DFT results

Compound & Symmetry & Case & Method & Remark & Result \\
\hline
Ti3Si4C7 & R3m & Al substituting for Si (site 4 of 4), 25% Al & PBEsol & doubtful & net spin moment of the cell 0.089 μB; largest spin moment on one atom 0.043 μB \\
SrWO4 & C2/c & Ge substituting for W, 1 in 4 & mBEEF & - & net spin moment of the cell 2 μB; largest spin moment on one atom 0.620 μB \\
B-Nb2O5 & C2/c & Re substituting for Nb, 1 in 8 & PBEsol & - & net spin moment of the cell 2 μB \\
BaSi$_{2}$ & No. 212 & Bi-for-Si substitution, 1/32 substitution & r2SCAN & doubtful: the moment doesn't fit the electron count, so bands are partly filled on this k-mesh & net spin moment of the cell 0.750 μB; largest spin moment on one atom 0.051 μB \\
perovskite RbCaH$_{3}$ & - & Y-for-Ca substitution, dopant: Y, 25% & HLE17 & doubtful & net spin moment of the cell 1 μB \\
AgCd$_{2}$AlTe$_{4}$ & No. 121 & Co-for-Al substitution, 1/4 substitution & PBEsol & - & net spin moment of the cell 2 μB; largest spin moment on one atom 1.634 μB \\
RbCu2Br3 & Cmcm & Se substituting for Br (4-fold site), 1 in 12 & PBEsol & - & net spin moment of the cell 0.961 μB; largest spin moment on one atom 0.141 μB \\
orthorhombic LaTaO$_{4}$ & - & Gd-for-La substitution, 1/4 substitution & TASK & - & net spin moment of the cell 7 μB; largest spin moment on one atom 6.748 μB \\
Fe$_{2}$P$_{2}$O$_{7}$ & No. 12 & Ge-for-P substitution, 1/6 substitution & HISS & - & net spin moment of the cell 25 μB; largest spin moment on one atom 3.961 μB \\
MnIn$_{2}$GeO$_{6}$ & No. 146 & Sb-for-Mn substitution, 1/4 substitution & LDA & doubtful: the moment doesn't fit the electron count, so bands are partly filled on this k-mesh & net spin moment of the cell 14.94 μB; largest spin moment on one atom 4.733 μB \\
Ba$_{3}$CrO$_{5}$ & No. 140 & neutral vacant O site (next to 6 Ba), 36-atom supercell & r2SCAN+rVV10 & - & net spin moment of the cell 10 μB; largest spin moment on one atom 1.744 μB \\
Te$_{2}$As$_{2}$Se & - & Sc-for-Te substitution in a sheet, 1/24 substitution & PBEsol & - & net spin moment of the cell 0.970 μB; largest spin moment on one atom 0.163 μB \\
InRhF6 & R-3 & Mn substituting for Rh, 1 in 4 & PBEsol & doubtful & net spin moment of the cell 4 μB \\
K2FeGeTe4 & I-42m & neutral Fe vacancy, 32-atom cell & r2SCAN+rVV10 & - & net spin moment of the cell 14 μB; largest spin moment on one atom 3.688 μB \\
ZnMnSiO$_{5}$ & No. 2 & neutral vacant Si site, 32-atom supercell & PBEsol & not the ground state & net spin moment of the cell 8 μB; largest spin moment on one atom 1.916 μB \\
Ba3SrTa2O9 & P-3m1 & Rb substituting for Ba (12-fold site), 16.7% Rb & r2SCAN & - & net spin moment of the cell 0.999 μB; largest spin moment on one atom 0.112 μB \\